| crystal | symmetry | case | method | remark | result |
|---|---|---|---|---|---|
| amorphous oxide with a metal composition of In:Ga:Zn = 5:1:6 | - | O atom (bonded to 4 Zn; 3.97 Å from the defect) at an O vacancy with one H 2.7 Å away (charge -1; as H on metal; the missing O was bonded to 2 In and 2 Zn; the metals nearest to the vacant site are In at 1.7 Å, Zn at 1.9 Å, In at 2.0 Å, Zn at 2.7 Å and Ga at 3.6 Å) | LAK on r²SCAN geometries | such values missed their lab check; a learned potential made the glass; it may ionize in a larger cell; metals trap two of the electrons, and in HSE06 such forms are almost never as stable as charge +1 | C_Q (e²qQ/h) of ¹⁷O 2.29 MHz |
| amorphous oxide of Ga and Zn in the atomic ratio 1:2 | - | Ga atom (bonded to 4 O at 1.81 to 1.89 Å) (the higher in coupling of 2 such), no defects, quench #4 | LAK on r²SCAN geometries | such values missed their lab check; a learned potential made the glass | C_Q(⁷¹Ga) 15.3 MHz |
| W-site-doped 2H-WSe2 (P63/mmc) with an atomic ratio Ru/(W + Ru) of 4.17% (6.7×10²⁰ cm⁻³) | - | bulk layered material, dopants in the neutral charge state, periodically repeated, pristine-host r2SCAN+rVV10 cell, C2v (mm2) point symmetry at the dopant site, without SOC | TASK on r²SCAN+rVV10 geometries | not checked against measurements; another form is close in energy, and other methods may prefer it | doping-induced shift of the lowest level of the split conduction band edge -0.362 eV; unfolded spectral weight of the lowest component of the split conduction band minimum 11 %; energy of the second-lowest split conduction-band-edge level in the doped crystal relative to the undoped edge -0.184 eV; fraction of conduction-band-edge spectral weight in the second lowest of the split levels 12 %; 3rd-lowest CBM sublevel shift (doped minus undoped) -0.017 eV; spectral weight of the third-lowest level of the split bottom of the conduction band 42 % |
| Cu-site Mg at the symmetric tilt grain boundary with (112) boundary plane and [1-10] tilt axis in θ-CuAl2 | - | 1 solute atom per 0.83 nm² | GGA-PBEsol | not checked against measurements; the fracture surfaces are metastable | change in Griffith work of interfacial separation per solute atom (Rice-Wang, negative if embrittling), solute at the energetically preferred site on either fracture surface -0.69 eV |
| Ti(OH)F2-OTi(OH)3 cluster model of TiO2 at the fourth transition state of its aqueous Ti-O bond cleavage by H3PO4 | - | 3 further explicit waters, etchant at 1 mol/L, a path on which the metal first binds the new group; at this point: Ti-O breaks | B3LYP-D4/C-PCM | - | Ti–O_LG distance (LG: leaving group) 3.027 Å; abs(ν_imag) 49 1/cm |
| crystalline BAs (F-43m) containing 6.25 Si_As impurities per hundred As sites (2.3×10²¹ cm⁻³) | - | regularly spaced neutral dopants, constrained to the pristine r2SCAN cell, no SO coupling | HSE06 on r²SCAN geometries | this method missed its lab check | computed doping-induced change in the separation of the host-like conduction and valence band edges -0.150 eV |
| amorphous oxide with a metal composition of In:Ga:Zn = 5:1:3 | - | In atom (bonded to 5 O; 3.93 Å from the defect) at an O vacancy (charge +2; the missing O was bonded to 2 In and 2 Zn; nearest metals Zn at 1.8 Å, Zn at 2.0 Å, In at 2.4 Å, In at 2.4 Å and Ga at 3.1 Å) | HSE06 on r²SCAN geometries | such values missed their lab check, which had only other elements; a learned potential made the glass; includes a lasting rearrangement of the glass | ¹¹⁵In C_Q 194 MHz |
| 4H-silicon carbide | P63mc | substitutional La impurity at the C site, 4H phase, 1×10²⁰ cm⁻³ of off-center La_C(h) in the +3 charge state, without electron-phonon scattering | PBEsol (partly with r²SCAN force constants) + T-matrix and Boltzmann transport | the same calculation in r2SCAN missed its lab check on dopants that give free carriers; from a small supercell, whose images affect the defect strongly | average phonon-defect scattering rate at 2 THz due to the mass difference only 2.4 ns⁻¹; average phonon-defect scattering rate at 3 THz due to the mass difference only 23 ns⁻¹; average phonon-defect scattering rate at 4 THz due to the mass difference only 260 ns⁻¹; average phonon-defect scattering rate at 6 THz due to the mass difference only 160 ns⁻¹; average phonon-defect scattering rate at 8 THz due to the mass difference only 67 ns⁻¹; average phonon-defect scattering rate at 12 THz due to the mass difference only 85 ns⁻¹ |
| amorphous oxide of In and Zn in the atomic ratio 1:5 | - | O atom (bonded to 1 In and 3 Zn; 3.69 Å from the defect) at two interstitial H from a split H2 (charge 0; as one H on metal and a hydroxyl; the metals nearest to either H are Zn at 1.6 Å, Zn at 2.4 Å, Zn at 2.5 Å, In at 2.6 Å and In at 2.7 Å) | HSE06 on r²SCAN geometries | such values missed their lab check; a learned potential made the glass; includes a lasting rearrangement of the glass | C_Q (e²qQ/h) of ¹⁷O 4.29 MHz |
| bare θ-TaN(0001), ending in Ta | - | surface Ta atom (bonded to 3 N, and to 2 C, O and Mo of the adsorbate; level with the adsorbate-free surface's top heavy atom) beside reacted Mo(CO)6 (split into C5MoO5 (on Ta) and CO (on Ta)), coverage 1.12 × 10¹⁴ cm⁻² | r²SCAN ΔSCF on r²SCAN+rVV10 geometries | its lab check passed, but had no case like this; the surface is metastable, as it has a lower form; other products may be lower | Ta 4f7/2 binding energy shift relative to the substrate peak -0.17 eV; Ta 4f7/2 core-level shift excluding final-state screening, relative to the same line of the substrate 0.01 eV; Ta 4f7/2 core-level shift from the substrate line (final-state part only) -0.18 eV |
| reaction MoHCp(CO)3* → MoH(cyclo[CCHCHCHCH])(CO)3* + H* on Mo(110) precovered with 1.7 (Cp) per nm² | - | cell cross-section 1.75 nm^2 | harmonic transition-state theory on RPBE//rev-vdW-DF2 | the barrier may be too high, as the path starts above the reactants' lowest state; may be too fast, as any rise to the separated fragments isn't counted | log10 γ (reaction probability per gas-phase collision with the surface, no blocking by the layer, 300 °C) 0.0 |
| GaEt3 adsorbed on fluorinated anatase TiO2(101), with 5.2 terminal F and 5.2 bridging F per nm² | - | coverage 0.86 × 10¹⁴ cm⁻², molecular state | rev-vdW-DF2//r²SCAN+rVV10 | not checked against measurements; partly dissociated, with a bond stretched by over 18%; the gap nearly closes, so it's sensitive to the cell and method | adsorption energy (negative if bound) -0.90 eV |
| galena (lead sulphide) | - | P interstitial | HSE06 hybrid DFT | a lower state may be missing; spin-orbit coupling matters here, and is left out; this method missed its lab check | (+3/-1) CTL above the VBM 0.44 eV; (+3/-1) CTL below the CBM 0.37 eV |
| MgO2Zn | Pmc21 | substitutional Ni impurity at the Zn site, alloy with an ordered atomic arrangement | HSE06 hybrid DFT | - | nearest-neighbour Ni–O distance, charge state +1 1.85 Å; Δr(Ni) from the lattice site, q = +1 0.01 Å; nearest-neighbour Ni–O distance, charge state 0 1.98 Å; Δr(Ni) from the lattice site, q = 0 0.05 Å |
| amorphous oxide with a metal composition of In:Ga:Zn = 3:1:1 | - | O atom (bonded to 2 In and 1 Ga; 2.01 Å from the defect) at interstitial H (charge -1; as a hydroxyl; nearest metals Ga at 2.5 Å, In at 2.6 Å, In at 2.7 Å, Zn at 2.8 Å and In at 2.8 Å) | r2SCAN meta-GGA | such values missed their lab check; a learned potential made the glass; it may ionize in a larger cell; metals trap two of the electrons, and in HSE06 such forms are almost never as stable as charge +1 | C_Q (e²qQ/h) of ¹⁷O 4.31 MHz; asymmetry ηQ of the quadrupole coupling tensor 0.21 |
| diffusion of the interstitial O along the coincidence interface of Al3Sc(111) with N-terminated wurtzite AlN(000-1) | - | matched at 4:13 surface cells, rotated by 13.9°, AlN strained by 3.2% and 3.2% | GGA-PBEsol | the same calculation in r2SCAN missed its lab check; an idealized interface | diffusion barrier along [10-1] 0.95 eV; diffusion barrier along [-12-1] 0.95 eV; lowest-direction migration energy relative to bulk 0.52 eV; migration barrier in the easiest direction minus the bulk's, plus the segregation energy -1.23 eV |
| amorphous oxide with a metal composition of In:Ga:Zn = 3:1:2 | - | In atom (bonded to 5 O and 1 H; to 6 O without the defect; 2.25 Å from the defect) at an O vacancy holding two H (charge 0; as two H on metals; the missing O was bonded to 4 In; nearest metals In at 2.1 Å, In at 2.2 Å, In at 2.5 Å, In at 2.5 Å and Ga at 3.6 Å) | LAK on r²SCAN geometries | such values missed their lab check, which had only other elements; a learned potential made the glass; the sign means little, as η is near 1 | ¹¹⁵In C_Q -157 MHz |
| diamond (carbon) | - | substitutional W atom, charge state -1, S = 1/2, approximately D2d symmetry | DD-PBE0 on HSE06 geometries | - | total carbon spin population 0.36 electrons; total tungsten spin population 0.64 electrons |
| amorphous oxide with a metal composition of In:Ga:Zn = 1:2:1 | - | O atom (bonded to 2 Ga and 1 Zn; 3.76 Å from the defect) at interstitial H (charge +1; as a hydroxyl; nearest metals Zn at 2.4 Å, Ga at 2.4 Å, In at 2.6 Å, In at 2.6 Å and In at 2.7 Å) | LAK on r²SCAN geometries | such values missed their lab check; a learned potential made the glass | C_Q (e²qQ/h) of ¹⁷O 6.05 MHz |
| SiH3(NMe2) adsorbed on hydroxylated MgO(111), with 13.1 bridging OH per nm² | - | coverage 1.09 per nm², intact | r²SCAN+rVV10 | - | shortest donor-H-to-acceptor distance in O-H···N hydrogen bonds from the surface 2.12 Å |
| amorphous Ga-Zn oxide (Ga:Zn = 2:1) | - | Ga atom (bonded to 4 O; 3.06 Å from the defect) at interstitial H (charge -1; as H on metal; nearest metals Ga at 1.7 Å, Ga at 1.8 Å, Zn at 2.7 Å, Zn at 3.0 Å and Ga at 3.1 Å) | r2SCAN meta-GGA | such values missed their lab check; a learned potential made the glass; usually not the lowest form at this charge | C_Q(⁷¹Ga) 6.7 MHz; asymmetry ηQ of the quadrupole coupling tensor 0.53 |
| diamond cubic silicon | - | complex of a Si self-interstitial and a substitutional Sb atom, total magnetic moment 0 μB for q = +3 and 1 μB for q = +2, metastable configuration at q = +2 | HISS | the pair isn't bound at some charges; such values missed their lab check | vertical emission energy for recombination of a conduction band electron with the defect in charge state +3 0.75 eV; E_opt (vertical), electron photoionization to the conduction band from charge +2 1.38 eV; vertical hole photoionization energy of the defect in charge state +3 0.67 eV |
| clean β-Ga2O3(010) surface | - | band of the antisymmetric C-H stretch of CH3 bonded to N (mixed with the C-H stretch of CH3 bonded to Si; the lower in wavenumber of 2 such; 2 modes per cell) at the reacting site after the step SiMe3(NMe2) → SiMe3* + NMe2*, supercell cross-section 1.4 nm² | GGA-PBEsol | not checked against measurements; the product may have lower forms; rough, from few k-points | integrated IR absorption intensity per cell, summed over both in-plane polarisations 64 km/mol |
| zinc-blende GeSi | - | substitutional O impurity at the Ge site, charge state -1, 1 unpaired e⁻, O relaxed off-site like an interstitial next to a vacancy, ordered model, free-carrier scattering excluded | r²SCAN + T-matrix and Boltzmann transport | this method missed its lab check on dopants that give free carriers; leaves out scattering by the defect's spin or reorientation; the real, disordered material conducts heat much less well | concentration of defects at which the phonon thermal conductivity at room temperature falls by 10% 1.5e+18 per cm³; concentration of defects at which the phonon thermal conductivity at room temperature falls by 50% 2.2e+19 per cm³ |
| purple gold | Fm-3m | substrate-free layer, 0.5 nm thick, parallel to the (100) plane, 3 atomic layers, Al-terminated on both sides, T = 300 K, transport along [001] | r2SCAN meta-GGA | not checked against measurements | ballistic conductance per width G/W at -0.2 eV relative to the Fermi level 5.42 G₀/nm; ballistic conductance per width G/W at -0.1 eV relative to the Fermi level 6.12 G₀/nm; ballistic conductance per width G/W at +0.1 eV relative to the Fermi level 7.21 G₀/nm; ballistic conductance per width G/W at +0.2 eV relative to the Fermi level 6.75 G₀/nm |
| A-type lanthanum(III) oxide | - | complex of a substitutional Hf impurity at the La site and a substitutional Al impurity at the La site, charge +1, C1 but nearly Cs symmetry, local vibrational mode: the highest of 5, mainly a stretch of O-Al | PBEsol at r²SCAN's lattice | its lab check passed, but had no case like this | mode frequency (harmonic) 677 1/cm |
| cubic Y2O3 | Ia-3 | N on O's site next to a vacancy of Y, charge +2, C1 symmetry, local vibrational mode: the 2nd highest of 3, an asymmetric O-N-O stretch | r2SCAN meta-GGA | - | KE(defect N)/KE(mode) 0.63; normalized kinetic energy distribution (KED) weight in the mode for a neighboring O atom 1.27 Å away from the defect's N 0.25; normalized kinetic energy distribution (KED) weight in the mode for a neighboring O atom 1.26 Å away from the defect's N 0.11; vibration angle of the defect's N atom from a ⟨110⟩ direction 6 ° |
| individual Cl atom on a defect-free, free-standing trigonal prismatic (1H) MoS2 monolayer | - | at the point of landing | r²SCAN+rVV10 | - | highest harmonic vibrational frequency of the guest (sheet fixed) 165 1/cm |
| α-cristobalite SiO2(101) slab with single (Q3) silanols at a coverage of 4.9 nm⁻² | - | C atom (in C8H19HfN2O2; bonded to 2 O and C) of the adsorbed product of the step O-Hf(NEtMe)3* + AcOH → O-Hf(NEtMe)2(OAc)* + HNEtMe (earlier: Hf(NEtMe)4 binds at O-H and loses NEtMe as HNEtMe), coverage 0.61 × 10¹⁴ cm⁻² | PBEsol ΔSCF on r²SCAN+rVV10 geometries | not checked against measurements; the product may have lower forms; less sure, as electrons probably drifted into a level that the hole pulls down | C 1s binding energy shift relative to C bonded to 2 O and C in gas-phase AcOH -1.39 eV |
| amorphous oxide of In and Ga in the atomic ratio 3:1 | - | O atom (neighbours In at 2.13 Å (which has 6 O), In at 2.14 Å (6 O), In at 2.14 Å (6 O), In at 2.30 Å (6 O)), no defects, quench #5, broadening = 1 eV, energy calibrated to expt. ZnO peak | r²SCAN with half a core hole | not checked against measurements; a learned potential made the glass | absolute height of the 1st of 3 peaks in the oxygen K-edge absorption spectrum 1.20 Mb; σ_abs at O K-edge peak 2 of 3 0.98 Mb; σ_abs at the 3rd of 3 O K-edge peaks 0.92 Mb |
| wurtzite gallium(III) nitride | P63mc | complex of a substitutional Ca impurity at the Ga site and a substitutional Al impurity at the Ga site, charge 0, spin 1/2, about C1 symmetry, nucleus: N with 3 Ga at 1.96 to 1.98 Å and 1 Ca at 2.26 Å, with the most spin | PBEsol on HSE06 geometries | - | isotropic hyperfine parameter A_iso of ¹⁴N 12.7 MHz; nitrogen-14 anisotropic hyperfine parameter (A∥ − a)/2 18.3 MHz; e²Qq/h (¹⁴N) 0.47 MHz; net spin within the atom's Voronoi cell 0.397 electrons |
| inward migration of P at the RuAl(100) surface with Al termination | - | areal density 1.4 P nm⁻², inward hop from the lowest-energy on-surface site to the lowest-energy site between 2.15 and 4.3 Å deep | rev-vdW-DF2 + harmonic transition-state theory | not checked against measurements; the saddle leads to a state with a displaced host atom | log₁₀ k (T = 200 °C, k in s⁻¹) -31.8; log₁₀ k (T = 300 °C, k in s⁻¹) -24.1; log₁₀ k (T = 400 °C, k in s⁻¹) -18.7 |